Calculated properties

Within GGA-PBEsol, Mg$_{2}$Hg$_{2}$TeSe$_{3}$ (Fmm2, orthorhombic) is found to have a conduction-band effective mass of 0.07 mₑ.